DFT results

Task: estimate the DD-r²SCAN result for a nearest-neighbor N_C–As_Si pair in 4H-SiC (global-minimum configuration found for each charge state) (remark: the pair may not be bound; not checked against measurements).
Answer: E(+1/+2) - E_VBM 1.84 eV, rate of change with pressure of ET − EV for the (+2/+1) level 21 meV/GPa and pressure coefficient of EC − ε(+2/+1) -18 meV/GPa